Formula; System; Theory; Remark; Size of the quadrupole coupling C_Q of ⁷¹Ga (mean over 8 sites where that is Ga) [MHz]; Size of the quadrupole coupling C_Q of ⁷¹Ga (lowest of 8 sites where that is Ga) [MHz]; Size of the quadrupole coupling C_Q of ⁷¹Ga (highest of 8 sites where that is Ga) [MHz]; Scatter (1σ) of the size of the quadrupole coupling C_Q of ⁷¹Ga (over 8 sites where that is Ga) [MHz]
amorphous In-Ga-Zn oxide (In:Ga:Zn = 2:1:1); nearest metal to an H on metal at an O vacancy holding one H (charge +1); LAK on r²SCAN geometries; "such values missed their lab check; a learned potential made the glass"; 18.6; 6.0; 27.0; 6.5